At the r²SCAN+rVV10 level, a-In27.6Ga8.4Al4O60 (remark: a learned potential made the glass) shows a mean Born charge (Al) of 2.76 e, a mean Born charge (Ga) of 2.92 e, a mean Born charge (In) of 3.24 e and a mean Born charge (O) of -2.08 e.